| Crystal | Case | Method | Remark | BE relative to a free SH radical (positive = bound), charge state 0 initial and final [eV] | Energy released on binding a free SH radical, EF at the VBM of In0.5Ga0.5As [eV] | Binding energy relative to an isolated SH radical (positive if bound), EF at the middle of the In0.5Ga0.5As gap [eV] | Binding energy relative to the gas-phase SH radical (positive when bound), Fermi energy at the CBM of In0.5Ga0.5As [eV] |
|---|---|---|---|---|---|---|---|
| As dangling bond (backed by one Al, one Ga and one In) with added SH near the interface of Al2O3 on As-terminated In0.5Ga0.5As(001) | 1.1 Å into the In0.5Ga0.5As from its upper (001) interface with Al2O3, arsenic-terminated (interface 1) | DFT-r2SCAN | one site in one model; the site was built around H, so may be tight; a lower structure may be missing; the passivant doesn't stay bonded at the defect; the defect moves or rebonds away from this site; not checked against measurements | 2.40 | 2.12 | 2.22 | 2.31 |